Calculated properties

Formula, Symmetry, System, Theory, Remark, Result, measured
ordered In0.4Ga0.6Sb, I-4m2, +1.6% equibiaxial strain in (001), PBEsol, -, average in-plane stress (σxx + σyy)/2 (tensile > 0) 1.025 GPa, -
ordered Hf0.25Zr0.75O2, Amm2, P = 5 GPa, PBE, -, longest O–X distance (X = first-shell neighbor) 2.080 angstrom; dilatation ΔV/V -2.805 %, -
vanadium iron carbide VFeC, P3m1, -, revPBE, -, electronic density of states near the Fermi level (within about 0.2 eV) 0.917 states/eV per atom; Fermi-surface average of vF 2.245 10⁵ m/s; spin polarization near the Fermi level 21.15 %; max. atomic spin moment ms 1.324 Bohr magnetons, -
lithium tungsten chloride Li3WCl6, Fm-3m, -, PBEsol, -, volume 21.9 Å3/atom, -
ordered Sn0.25Ge0.75S0.5Se0.5, Pm, -1.6% equibiaxial strain in (001), rev-vdW-DF2, -, a 4.378 angstrom; b lattice parameter 3.786 angstrom; c 11.00 angstrom; density 5.086 g/cm³; average nearest-neighbor distance 2.531 angstrom; shortest Sn nearest-neighbour distance 2.679 angstrom, -
tungsten cobalt nickel silicide WCo2Ni2Si7, R3m, +0.5% equibiaxial strain in (0001), SevenNet-l3i5 (machine-learned potential), -, volume 13.4 Å3/atom, -
CdI2-type FeBr2, -, +0.5% axial strain in the [11-20] direction, rev-vdW-DF2, -, ⟨ε⊥⟩ -0.111 %, -
silver zinc silicide Ag6ZnSi, Pmm2, +0.75% equibiaxial strain in (001), PBE, -, electronic density of states near the Fermi level (within about 0.2 eV) 0.251 states/eV per atom; ΔE vs. the undeformed cell 0.812 meV atom⁻¹; average in-plane stress (σxx + σyy)/2 (tensile > 0) 1.028 GPa, -
NbReS2Se2, R3m, -, PBE+D3(BJ), -, a 3.318 angstrom; c 35.01 angstrom; density 7.478 g/cm³; average nearest-neighbor distance 2.468 angstrom; shortest S nearest-neighbour distance 2.394 angstrom; longest S–X distance (X = first-shell neighbor) 2.457 angstrom, -
titanium vanadium oxide TiVO4, Cmmm, -, PBE+rVV10L, -, electronic density of states near the Fermi level (within about 0.2 eV) 0.473 states/eV per atom; spin polarization near the Fermi level 99.14 %; max. atomic spin moment ms 0.928 Bohr magnetons, -
GeSi2O6, C2, -3% axial strain in the [100] direction, PBE, doubtful, harmonic mean of the directional hole effective masses 4.359 m0, -
copper oxide Cu2O, Pn-3m, P = 3 GPa, LDA (VWN), -, computed energy band gap 0.64 eV, "Cu2O (cuprite, Pn-3m) at ambient pressure: band gap = 2.17 eV"